1. 3C-SiC in F-43m, Zn on Si's site, net spin 3 μB at charge +1 and 2 μB at charge 0: DD-r²SCAN E(+/0) - E_VBM 0.49 eV, E_CBM - E(+/0) 2.12 eV
2. ordered Hf0.5Zr0.5O2 in #7, (Y_Hf–H_i) defect complex, ordered alloy, ground-state structure in each charge state: DD-r²SCAN (remark: not checked against measurements) E(+/0) - E_VBM 0.80 eV, d(ET − EV)/dp, +1/0 level -6 meV/GPa, pressure coefficient of EC − ε(+1/0) 20 meV/GPa
3. sinoite (Si2ON2), point defect P_N: r²SCAN with HSE06 band edges (remark: the host's gap may be too narrow) E(+/0) - E_VBM 0.93 eV, E_CBM - E(+/0) 5.69 eV
4. AlN, (Si_Al–V_N) defect complex, net magnetization 0 μB (q = +2), 1 μB (q = +1): HISS (remark: the pair isn't bound at some charges; this method missed its lab check) E(2+/+) - E_VBM 3.70 eV, E_CBM - E(2+/+) 2.91 eV
5. monoclinic HfO2 in #14, (Si_Hf–Si_Hf) defect complex, net magnetization 0 μB (q = 0), 1 μB (q = -1): r²SCAN (remark: one charge is never the lowest (negative U); this method missed its lab check) E(0/−) - E_VBM 4.06 eV, E_CBM - E(0/−) 0.52 eV
6. rutile TiO2 in #136, point defect Pt_Ti, net magnetization 1 μB (q = -1), 0 μB (q = -2): DD-r²SCAN (remark: the spin is unsure; depends on the cell's size) E(−/2−) - E_VBM 3.11 eV, E_CBM - E(−/2−) 0.36 eV
7. rhombohedral Bi3SbTe6 in #166, point defect Si_Te, chemically ordered alloy, 6c position with a first shell of 3 Bi at a mean radius of 3.07 Å: DD-RSH-CAM (remark: a charge may not be stable; spin-orbit coupling matters here, and is left out; this method missed its lab check) E(4+/0) - E_VBM 0.08 eV, E_CBM - E(4+/0) 0.49 eV
8. orthorhombic Si2CN4 in #41, point defect Mo_C: r²SCAN with HSE06 band edges (remark: less sure for a partly filled d or f shell; the host's gap may be too narrow) E(−/2−) - E_VBM 4.09 eV, E_CBM - E(−/2−) 1.68 eV
9. rhombohedral LaAlO3, point defect Co_Al, net spin moment: 2 μB for charge 0, 3 μB for charge -1, metastable defect configuration for charge 0: HISS (remark: a lower electronic state was found; this method missed its lab check) E(0/−) - E_VBM 2.40 eV, E_CBM - E(0/−) 3.76 eV
10. sapphire (Al2O3), (F_O–Ga_Al) defect complex, energetically preferred configuration in each charge state: DD-r²SCAN (remark: its two charges lie on unlike sites or axes; not checked against measurements) E(+/−) - E_VBM 7.98 eV, d(ET − EV)/dp, +1/-1 level 30 meV/GPa, pressure coefficient of EC − ε(+1/-1) 20 meV/GPa
11. rutile SnO2, (Nb_Sn–Zn_Sn) defect complex, energetically preferred configuration in each charge state: HSEsol (remark: not checked against measurements) E(+/0) - E_VBM 0.34 eV, d(ET − EV)/dp, +1/0 level -4 meV/GPa, pressure coefficient of EC − ε(+1/0) 58 meV/GPa
12. diamond cubic Si in Fd-3m, Au on Si's site next to Sb on Si's site, in its lowest form at each charge: r²SCAN (remark: the spin is unsure) E(0/−) - E_VBM 0.58 eV, d(ET − EV)/dp, 0/-1 level 4 meV/GPa, pressure coefficient of EC − ε(0/-1) -21 meV/GPa
13. AlAs, point defect Cr_Al, net magnetization 3 μB (q = 0), 4 μB (q = -1): r²SCAN (remark: this method missed its lab check) E(0/−) - E_VBM 1.05 eV, E_CBM - E(0/−) 0.76 eV
14. monoclinic BiSbTe3 in #10, point defect Ag_i, atomically ordered alloy: HSE06 + a hydrogenic model with r²SCAN's band mass (remark: an unsure finite-size correction; a lower state may be missing; spin-orbit coupling matters here, and is left out; less sure for a partly filled d or f shell; this method missed its lab check) E(+/0) - E_VBM 0.63 eV, E_CBM - E(+/0) 0.00 eV
15. GaP, point defect Ta_Ga, net magnetization 0 μB (q = +2), 1 μB (q = +1): r²SCAN (remark: this method missed its lab check) E(2+/+) - E_VBM 0.14 eV, E_CBM - E(2+/+) 1.71 eV
16. c-BN, point defect B_N, net magnetization 2 μB (q = 0), 1 μB (q = -1): r²SCAN (remark: the spin is unsure; this method missed its lab check) E(0/−) - E_VBM 2.02 eV, E_CBM - E(0/−) 2.98 eV
17. GaN, (O_N–S_N) defect complex, net magnetization 1 μB (q = +1), 0 μB (q = 0): HSE06 (remark: one charge is never the lowest (negative U); the pair isn't bound at some charges) E(+/0) - E_VBM 2.92 eV, E_CBM - E(+/0) 0.29 eV
18. GaAs, (Se_As–V_As) defect complex, net magnetization 0 μB (q = +2), 1 μB (q = +1): HISS (remark: one charge is never the lowest (negative U); the pair isn't bound at some charges; this method missed its lab check) E(2+/+) - E_VBM 0.83 eV, E_CBM - E(2+/+) 0.89 eV
19. cubic La2O3 in #206, point defect In_La, Wyckoff 8a site, 6-fold coordinated by O, mean neighbour distance 2.45 Å: HSE06 (remark: r2SCAN misplaces the host's 4f levels; the carriers may be the host's own; a charge may not be stable; the host's gap may be too narrow) E(2+/0) - E_VBM 0.72 eV, E_CBM - E(2+/0) 4.22 eV
20. InN, point defect Si_N: DD-RSH-CAM (remark: an unsure finite-size correction; a charge may not be stable; this method missed its lab check) E(5+/4+) - E_VBM 0.20 eV, E_CBM - E(5+/4+) 0.48 eV
21. ceria (CeO₂), Pb incorporated on the Ce sublattice: G₀W₀@r²SCAN + r²SCAN relaxation energies (remark: spin-orbit coupling matters here, and is left out; r2SCAN misplaces the host's 4f levels; the host's gap may be too narrow; the carriers probably lie mostly on the host's atoms; not converged with the cell's size; not checked against measurements) E(3+/2+) - E_VBM 0.25 eV, E(2+/0) - E_VBM 0.98 eV
22. stibnite (Sb2S3), point defect Y_Sb, Wyckoff 4c, CN = 5 (S), d_avg = 2.70 Å: r²SCAN+rVV10 with HSE06 band edges (remark: a lower state may be missing; the carriers may be the host's own; less sure for a partly filled d or f shell) E(2+/0) - E_VBM 0.37 eV, E_CBM - E(2+/0) 1.46 eV, E(0/2−) - E_VBM 1.44 eV, E_CBM - E(0/2−) 0.39 eV
23. cubic perovskite SrTiO3, point defect Gd_Ti: HSE06 (remark: the host's gap is unsure; not checked against measurements; 4f levels left out) E(+/−) - E_VBM 0.68 eV, E_CBM - E(+/−) 2.65 eV
24. β-Si3N4 in P63/m, Ge on Si's site next to Ge on Si's site, net spin 1 μB at charge -1 and 0 μB at charge -2, in a metastable form at charge -1: HISS (remark: it has rearranged away from the named sites; one charge is never the lowest (negative U); this method missed its lab check) E(−/2−) - E_VBM 3.85 eV, E_CBM - E(−/2−) 2.78 eV
25. ZnO, (In_Zn–N_O) defect complex, energetically preferred configuration in each charge state: DD-r²SCAN (remark: its two charges lie on unlike sites or axes; not checked against measurements) E(+/0) - E_VBM 1.09 eV, d(ET − EV)/dp, +1/0 level -14 meV/GPa, pressure coefficient of EC − ε(+1/0) 30 meV/GPa
26. 2H-MoSe2 in #194, point defect Gd_Mo: HSE06 (remark: a charge may not be stable; not checked against measurements; 4f levels left out) E(2−/3−) - E_VBM 1.34 eV, E_CBM - E(2−/3−) 0.07 eV
27. Al7BN8 in Cm, Er on B's site, an ordered alloy: DD-RSH-CAM (remark: the carriers may be the host's own; 4f levels left out) E(+/0) - E_VBM 0.24 eV, E_CBM - E(+/0) 5.65 eV
28. cubic ordered Mg0.125Zn0.875Se in #216, point defect K_i, atomically ordered alloy: r²SCAN with HSE06 band edges + a hydrogenic model with r²SCAN's band mass (remark: a lower state may be missing; the host's gap may be too narrow) E(+/0) - E_VBM 2.47 eV, E_CBM - E(+/0) 0.02 eV
29. monoclinic ordered In0.125Al0.875N in #8, point defect Re_Al, ordered compound, not a random alloy, Wyckoff site 4b, 4 × N at d_avg = 1.90 Å: r²SCAN with HSE06 band edges (remark: spin-orbit coupling matters here, and is left out; less sure for a partly filled d or f shell; an unsure finite-size correction; the host's gap may be too narrow) E(3+/2+) - E_VBM 0.75 eV, E_CBM - E(3+/2+) 3.78 eV
30. rhombohedral BaTiO3, point defect Ta_Ba: HSE06 (remark: spin-orbit coupling matters here, and is left out; less sure for a partly filled d or f shell; the host's gap is unsure) E(3+/2+) - E_VBM 3.28 eV, E_CBM - E(3+/2+) 0.88 eV
31. monoclinic ZrO2 in P21/c, Pt on Zr's site, net spin 1 μB at charge -1 and 0 μB at charge -2, in a metastable form at charge -2: HISS (remark: one charge is never the lowest (negative U); this method missed its lab check) E(−/2−) - E_VBM 4.42 eV, E_CBM - E(−/2−) 1.72 eV
32. beta-Ga2O3 in #12, (S_O–V_Ga) defect complex, on a 4-coordinated Ga (⟨Ga–O⟩ = 1.84 Å) and a 4-coordinated O (⟨O–Ga⟩ = 2.01 Å), M = 1 μB (q = +2) and 0 μB (q = +1), metastable structure at q = +2, +1: DD-r²SCAN (remark: it has rearranged away from the named sites; one charge is never the lowest (negative U); the same atoms are lower as another defect) E(2+/+) - E_VBM 2.37 eV, E_CBM - E(2+/+) 3.17 eV